Calculated properties

crystal & space group & theory & result \\
\hline
SnSO & #198 & DFT (r2SCAN) & lowest photon energy hν with α ≥ 10 μm⁻¹ 2.176 eV; power reflection coefficient at 589 nm 27.27 %; optical constant n at 589 nm 3.118; optical constant n at 193 nm 2.731; k at 193 nm 2.047 \\
RbAlS2 & #15 & HSE12s & lowest photon energy hν with α ≥ 10 μm⁻¹ 5.381 eV; power reflection coefficient at 589 nm 10.07 %; optical constant n at 589 nm 1.929; k at 589 nm 0.000; optical constant n at 193 nm 2.824; k at 193 nm 0.800 \\